DFT results

Q: What does PET-MAD-S 1.6 (machine-learned potential) give for Ga$_{4}$BSb$_{5}$ (I-4, no. 82)?
A: The E$_{form}$ is -0.09 eV per atom.

Q: What does PET-MAD-S 1.6 (machine-learned potential) give for Cs$_{2}$KI$_{3}$ (P-3m1, no. 164)?
A: The E$_{form}$ is -1.88 eV per atom.

Q: What does HSE06 give for Mg$_{2}$Si$_{2}$PSbAs$_{2}$ (C2, no. 5)?
A: The E$_{form}$ is -0.34 eV per atom.

Task: estimate the vdW-DF-C09 result for SrMg$_{2}$H$_{6}$ (P4/mmm, no. 123).
Answer: E$_{form}$ -0.45 eV per atom